Computed values

Crystal, Space group, Case, Theory, Remark, Log10 of the solubility in S atoms per host atom (100 °C), Log10 of the solubility in S atoms per host atom (400 °C), Log10 of the solubility in S atoms per host atom (800 °C)
Pd (palladium), Fm-3m, "S_i center, H2S/H2 atmosphere at 1 bar per gas, in the absence of compound formation", RPBE on rescaled r²SCAN geometries, "not checked against measurements; run without spin, though r2SCAN would give the crystal moments", -10.5, -7.1, -5.4
Ir (iridium), Fm-3m, "S_i center, at 1 bar S2, assuming no compound formation", PBEsol on rescaled r²SCAN geometries, "not checked against measurements; the small cell strains the interstitial, raising its energy", -63.0, -37.3, -25.4
NiAl (nickel monoaluminide), Pm-3m, "S_i center, H2S/H2 atmosphere at 1 bar per gas, in the absence of compound formation", RPBE on rescaled r²SCAN geometries, not checked against measurements, -57.4, -32.6, -21.0
Al3Sc (scandium trialuminide), Pm-3m, "S_i center, at 1 bar S2, assuming no compound formation", r²SCAN+rVV10 on rescaled r²SCAN geometries, not checked against measurements, -22.3, -14.2, -10.3
W, Im-3m, "S trapped at a vacancy, vacancies in equilibrium, under 1 bar of S2, if no compound forms", RPBE on rescaled r²SCAN geometries, not checked against measurements, -31.2, -18.9, -13.1
TiSi2 (titanium disilicide), Fddd, "S_i center, host Si forced off its site and replaced there by S, exposed to 1 bar H2S + 1 bar H2, compound formation suppressed", PBEsol on rescaled r²SCAN geometries, not checked against measurements, -35.3, -20.7, -13.8
Mo, Im-3m, "interstitial S, under 1 bar each of H2S and H2, if no compound forms", PBEsol on rescaled r²SCAN geometries, not checked against measurements, -54.6, -31.4, -20.5
Rh (rhodium), Fm-3m, "S_i center, H2S/H2 atmosphere at 1 bar per gas, in the absence of compound formation", RPBE on rescaled r²SCAN geometries, not checked against measurements, -30.7, -18.4, -12.6
TiN (titanium nitride), Fm-3m, "S_i center, host N forced off its site and replaced there by S, exposed to 1 bar H2S + 1 bar H2, compound formation suppressed", r²SCAN, "not checked against measurements; the small cell strains the interstitial, raising its energy", -103.9, -58.6, -37.4
NiSi (nickel monosilicide), Pnma, "S_i center, host Ni forced off its site and replaced there by S, exposed to 1 bar H2S + 1 bar H2, compound formation suppressed", RPBE on rescaled r²SCAN geometries, not checked against measurements, -52.2, -30.2, -19.8